With r2SCAN on HSE06 geometries, we obtain for a Cu interstitial next to a C atom occupying a Si lattice site in alpha-quartz silica [No. 154] (charge +2, spin 1/2, about C1 symmetry, nucleus: Si with 4 O at 1.59 to 1.68 Å and 1 Cu at 2.61 Å, 2.61 Å from the atom with the most spin) (remark: the isotropic part lacks core polarization) an isotropic ²⁹Si hyperfine parameter A_iso of 10.5 MHz and a ²⁹Si dipolar hyperfine coupling T (A∥ = a_iso + 2T) of -0.65 MHz.